[harmonic transition-state theory on RPBE//rev-vdW-DF2] *MoO2I → *MoOI + *O on Mo3Si(110) (Si-terminated): log₁₀ of the forward rate constant kf (s⁻¹) at 200 °C = 3.1, log₁₀ of the forward rate constant kf (s⁻¹) at 300 °C = 4.8, log₁₀ of the forward rate constant kf (s⁻¹) at 400 °C = 6.0, log10 of the reverse rate constant in s⁻¹ at 300 °C, per site at unit coverages = 7.2
[RPBE] gallium dangling bond back-bonded to three nitrogen atoms near the interface of Si3N4 on polar GaN faces, 0.6 Å into the GaN from interface 1, the Ga face, (0001), of GaN against Si3N4, total charge 0, reaction: Ga-H + H′2 → Ga-H′ + HH′ (remark: one path at one site in one model; not checked against measurements): forward reaction barrier = 1.16 eV, barrier height for the reverse reaction = 1.16 eV, energy of the final state relative to the initial state = 0.00 eV
[rev-vdW-DF2 on r2SCAN+rVV10 geometries] Co/h-BN free-standing monolayer with a pentagon-heptagon grain boundary, tilt angle 21.8°, homoelemental B-B bonds (one Co atom) (remark: not checked against measurements; assumes that the spin changes freely): Eb(top→bottom) through the sheet, referenced to the landing site = 1.07 eV, permeation barrier through the sheet from the lower side, relative to the adsorption site where the atom lands = 0.72 eV
[r²SCAN] a-GaZnO (Ga:Zn = 5:1), H atom (neighbours Ga at 1.56 Å (which has 4 O); nearest O at 2.55 and 2.58 Å) at interstitial H (charge -1; as H on metal; nearest metals Ga at 1.6 Å, Ga at 2.5 Å, Ga at 2.8 Å, Ga at 3.0 Å and Ga at 3.3 Å) (remark: such values missed their lab check, which had only other elements; a learned potential made the glass; usually not the lowest form at this charge): C_Q(²H) = 0.072 MHz, η (EFG) = 0.09
[ωB97M-V//r2SCAN+rVV10] methylated amorphous SiO2 (a model of SiOCH), with 2.8 Si-CH3 and 1.4 OH per nm², TiBr4 adsorbed on a full inhibitor layer of (dimethylamino)trimethylsilane (bound by SiMe3(NMe2) + H* → SiC3H9* + C2H7N; 0.7 per nm²), 1.45 nm² cell (remark: not checked against measurements; one patch of a glass that a learned potential made; the slab may have a lower form): molecular E_ads, negative for exothermic adsorption = -0.57 eV
[HSE06 on r2SCAN geometries] a-InGaO (In:Ga = 3:1), O atom (bonded to 2 In and 1 Ga; 3.22 Å from the defect) at interstitial H (charge +1; as a hydroxyl; nearest metals Ga at 2.4 Å, In at 2.5 Å, Ga at 2.5 Å, In at 2.6 Å and In at 3.3 Å) (remark: such values missed their lab check; a learned potential made the glass; the sign means little, as η is near 1): nuclear quadrupole coupling constant C_Q of ¹⁷O = 4.21 MHz
[ωB97M-V//ωB97X-D3(BJ)] gas-phase dissociation Si(vinyl)F → Si(vinyl) + F (remark: not checked against measurements): BDE(0 K) = 6.34 eV
[RPBE//r2SCAN+rVV10] clean germanium (001) 2×1 surface under an equibiaxial in-plane strain of −1.5%, reaction AsH3(g) → AsH2* + H* (dissociative adsorption) at the two atoms of one dimer (bare Ge and bare Ge), 2.48 nm² surface cell (remark: r2SCAN+rVV10 missed its lab check on barriers): transition-state energy relative to the adsorbed state = 0.75 eV, transition-state energy relative to the separated reactants = 0.56 eV, activation energy for the back reaction = 1.53 eV
[RPBE//rev-vdW-DF2] surface reaction Ir(C2H4)(ads) → Ir(ads) + C2H4(ads) on Ir(111) (I precoverage 3.9 nm⁻²), surface cell area 1.03 nm² (remark: DFT didn't follow the whole path): activation barrier relative to the adsorbed reactant = 1.55 eV, reverse activation barrier from the separately adsorbed products = 0.75 eV
[r2SCAN+rVV10] free-standing (10-10)-cut membrane of corundum-structured Al2O3 (R-3c) comprising 12 cationic layers, indexing cell 4.8 Å × 4.8 Å × 13.0 Å, H2O uptake of 3 per 62 Å² per side (remark: not checked against measurements): expansion (+) or contraction (−) of the 1–2 cation layer spacing relative to bulk (numbering starts at the outermost layer, both faces averaged) = 3.7 %, expansion (+) or contraction (−) of the 2–3 cation layer spacing relative to bulk (numbering starts at the outermost layer, both faces averaged) = 0.9 %, expansion (+) or contraction (−) of the 3–4 cation layer spacing relative to bulk (numbering starts at the outermost layer, both faces averaged) = 0.0 %, expansion (+) or contraction (−) of the 4–5 cation layer spacing relative to bulk (numbering starts at the outermost layer, both faces averaged) = -0.1 %, expansion (+) or contraction (−) of the 5–6 cation layer spacing relative to bulk (numbering starts at the outermost layer, both faces averaged) = 0.0 %, expansion (+) or contraction (−) of the 6–7 cation layer spacing relative to bulk (numbering starts at the outermost layer, both faces averaged) = 0.1 %
[r²SCAN] amorphous InGaZnO4 of low density (5.24 g/cm³), Zn atom (bonded to 3 O at 1.87 to 1.94 Å), defect-free, quenched sample 6 (remark: such values missed their lab check; a learned potential made the glass): ⁶⁷Zn quadrupolar coupling constant C_Q = 47.1 MHz, η (EFG) = 0.48
[HSE] Hf5Ge3 [P63/mcm], r2SCAN structure: (ρ₀λ)_a, constant mean free path = 31.0 ×10⁻¹⁶ Ω m², product of bulk resistivity and electron mean free path for current along c, with constant mean free path = 16.7 ×10⁻¹⁶ Ω m², resistivity-mean free path product ρλ in the constant-λ approximation (from the orientationally averaged conductivity) = 24.1 ×10⁻¹⁶ Ω m²
[r2SCAN+rVV10] hydroxylated monoclinic HfO2(-111) slab carrying 2.3 bridging and 2.3 terminal OH groups per square nanometer, band of the bend of OH bonded to two Hf (the 3rd highest in wavenumber of 5 such; one mode per cell) at the reacting site after the step (O)2HfCl2* + H2O → (O)2HfCl(OH)* + HCl (earlier: HfCl4 binds at O-H and loses Cl as HCl, then the grafted group loses Cl as HCl to another O-H), cell area 1.3 nm² (remark: not checked against measurements; the product may have lower forms): out-of-plane IR intensity per cell = 0.3 km/mol
[B3LYP-D4/C-PCM] intermediate in the aqueous cleavage of the Ge-Ge bond of GeH(GeH3)(SiH3)-GeH3 (a cluster model of SiGe) by OH⁻, 3 further explicit waters, etchant at 1 mol/L, direct path with no adduct; at this point: with the bond broken and a new group on the center: germanium–germanium separation along the bond to the leaving group = 4.206 Å, d(Ge–O) of the new bond = 1.848 Å, angle subtended at the central atom by the added group and the leaving group = 50 °
[r2SCAN + transition-state theory with r2SCAN vibrations] Al adatom on the CsCl-type RhAl(211) surface with mixed Al/Rh termination, unreconstructed surface (remark: this method missed its lab check on pure metals' adatoms; this ideal face wouldn't be stable in equilibrium): log10 of the surface-defect hopping diffusivity in cm²/s at 300 °C, transverse to [01-1] = -14.2
[RPBE//rev-vdW-DF2] the reaction CH3NCH2* → CH3NCH* + H* on Al-terminated RuAl(100): activation barrier relative to the adsorbed reactant = 0.45 eV, energy of the activated complex relative to the reactant in the gas phase = -0.45 eV
[GGA-PBEsol] wurtzite Al0.67Sc0.33N with La on 16.7% of the cation sites, (0001) film at +3% biaxial strain, one quasi-random Al24Sc16La8N48 cell, uniform polarization reversal through the layered hexagonal structure (remark: the same calculation in r2SCAN+rVV10 missed its lab check; real films switch at far lower fields): intrinsic coercive field for forward switching, from the steepest slope of the energy path = 13.1 MV/cm, intrinsic coercive field from the maximum slope of the switching path, backward = 13.2 MV/cm
[r2SCAN+rVV10] (In, Lu)-codoped w-AlN with In on 4.17% and Lu on 4.17% of cation sites, fully relaxed, single Al44In2Lu2N48 SQS: average Bader charge per Al atom = 2.50 e, average Bader charge per In atom = 1.54 e, average Bader charge per Lu atom = 1.94 e, average Bader charge per N atom = -2.43 e
[scalar-relativistic r2SCAN] isolated neutral Os–Pt atom pair, most stable electronic state found, plus sign indicates excess positive charge on the Pt side: permanent dipole moment (PDM) at R = 1 Å = -1.09 D, permanent dipole moment (PDM) at R = 1.1 Å = -0.55 D, permanent dipole moment (PDM) at R = 1.2 Å = -0.54 D, permanent dipole moment (PDM) at R = 1.3 Å = 1.55 D, permanent dipole moment (PDM) at R = 1.4 Å = 1.30 D, permanent dipole moment (PDM) at R = 1.5 Å = 1.13 D
[r2SCAN-D4//ωB97X-D3(BJ)] gas-phase DI channel e⁻ + NiCl2(NH3) → 2e⁻ + NiCl(NH3)⁺ + Cl (remark: not checked against measurements): 0 K thermochemical threshold energy = 11.17 eV
[r2SCAN+rVV10] monoclinic (P21/c) Hf0.5Zr0.5O2 with Sc on 6.25% of the cation sites and compensating vacancies on 1.56% of the O sites, clamped to the polar phase's (111) plane at +1% biaxial strain, in its own lowest orientation, one quasi-random Hf15Zr15Sc2O63 cell: ECN(Sc) = 6.1, average bond length of Sc = 2.121 Å, ECN(Hf) = 6.7, average bond length of Hf = 2.117 Å, ECN(Zr) = 6.6, average bond length of Zr = 2.130 Å
[RPBE on r2SCAN geometries] pentatitanium trisilicide [P6_3/mcm], neutral Ti-site vacancy (V_Ti) (remark: not checked against measurements): formation energy with μ_Ti = E_bulk(Ti) = 2.67 eV
[HSE06 on r2SCAN geometries] a-InZnO (In:Zn = 1:1), Zn atom (bonded to 4 O; 3.69 Å from the defect) at an O vacancy (charge 0; the missing O was bonded to 2 In and 3 Zn; nearest metals Zn at 1.7 Å, In at 2.0 Å, Zn at 2.2 Å, Zn at 2.6 Å and In at 2.6 Å) (remark: such values missed their lab check; a learned potential made the glass): ⁶⁷Zn quadrupolar coupling constant C_Q = 25.0 MHz
[RPBE//rev-vdW-DF2] Ru(tmm)(CO)3 adsorbed on Ru(0001) precovered with 3.8 NH per nm², 1.59 nm² cell, tmm: trimethylenemethane (remark: the same calculation in rev-vdW-DF2 missed its lab check on clean surfaces; an adsorbed state may be short-lived): energy of adsorption (negative = exothermic) = -0.35 eV, ΔE_ads relative to the clean surface (positive = weaker adsorption) = 0.72 eV